{"compound": "anti-aligned SnSe2 bilayer in the AbC AcB registry", "system": "out-of-plane pressure of 4 GPa, stacking labeled bottom to top, anions in uppercase", "method": "HSE06-D3(BJ) on r²SCAN+rVV10 geometries", "remark": "not checked against measurements", "electrostatic potential step (vacuum above minus below) [mV]": 50.4}
{"compound": "bilayer of H-WSTe (S-W-Te from the bottom) on WSe2 midway between AbA BcB and AbA CaC stacking", "system": "stacking written from the bottom layer up, anion sites capitalized, lattice mismatch fully accommodated by strain", "method": "HSE06-D3(BJ) on r²SCAN+rVV10 geometries", "remark": "not checked against measurements", "electrostatic potential step (vacuum above minus below) [mV]": 1473.1}